crystal & symmetry & case & theory & remark & result \\
\hline
non-crystalline InGaZnO4 & - & 12 O atoms (those within 4 Å of the defect) at an O vacancy (charge 0; the missing O was bonded to 1 In and 3 Zn; nearest metals Zn at 1.6 Å, Zn at 1.8 Å, In at 1.9 Å, Zn at 2.5 Å and Ga at 3.3 Å) & r2SCAN & not checked against measurements; a learned potential made the glass & average initial-state O 1s BE shift vs. the same atoms in the defect-free cell 0.06 eV \\
amorphous SiO2 with 4.1 OH/nm² & - & reaction C5H9O2* + H* → tBuCOOH at a full inhibitor layer of pivalic acid (bound by tBuCOOH + OH* → C5H9O2* + H2O; 2.8 per nm²), 1.45 nm² cell & transition-state theory on rev-vdW-DF2//r2SCAN+rVV10 & r2SCAN+rVV10 missed its lab check on layers' densities and losses; one patch of a glass that a learned potential made; the slab has a lower form; with estimated vibrations & E_a,des of the gaseous product at 250 °C (Arrhenius) 0.65 eV; log10 of the desorption rate constant of the gaseous product in s⁻¹ at 250 °C 10.6 \\
Hf-Zn compound Hf2Zn & I4/mmm, tetragonal & r2SCAN structure & r2SCAN + SOC & - & mean Fermi velocity v_F 4.71 ×10⁵ m/s \\
alpha-aluminum oxide & R-3c, rhombohedral & Al vacancy adjacent to a Ge dopant on an Al site (V_Al–Ge_Al), charge -1, spin 1/2, about C1 symmetry, nucleus: Al with 6 O at 1.84 to 1.99 Å, 1.99 Å from the atom with the most spin & HSE06 & - & ²⁷Al C_Q 4.70 MHz; electric field gradient asymmetry parameter 0.56; integrated spin magnetization in the atom's Voronoi volume -0.006 electrons; atomic s spin population ρ_s (PAW sphere) -0.001 electrons; l = 1 component of the spin population in the atom's PAW sphere -0.003 electrons; atomic d spin population ρ_d (PAW sphere) -0.002 electrons \\